| Formula | Space group | Case | Method | Remark | Result |
|---|---|---|---|---|---|
| Hf4TiV2N7 | R3m | Nb_Hf defect (site 4 of 4), dopant: Nb, 25% | SCAN+rVV10 | not the ground state; doubtful | density of states within about 0.4 eV of the Fermi level 0.465 states/eV per atom |
| ScZrZn2 | P4/mmm | (110) surface, 9.2 Å film | PET-OMAD-S (machine-learned potential) | - | surface energy 1.50 J/m2 |
| Cd3Se2Te | I-4m2 | - | M06-SX | - | computed band gap 1.38 eV |
| ZrTiMo2C4 | C2/m | - | GGA-PBEsol | - | lowest optical phonon at the zone centre (negative if imaginary) 137.8 cm⁻¹ |